DFT results

The etch step (*Ge)(*GeF)(*Si)SiF → the surface without it + SiF2(g) (SiF2 leaving, with its neighbour's F) on Si0.5Ge0.5(100)-(2×1) with its dimer atoms each bearing one F (initial Si site coordination: 1 F at 1.59 Å + 1 Si at 2.36 Å + 2 Ge at 2.39/2.47 Å, A_cell = 1.22 nm²) was studied in HSE06-D3(BJ)//r2SCAN+rVV10 (remark: r2SCAN+rVV10 missed its lab check on barriers; for the first to leave a perfect terrace; one random arrangement of the alloy; the products lie above the transition state; the saddle covers only part of the step; the saddle may be that of another motion), where its activation energy barrier, intermediate as reference equals 2.93 eV.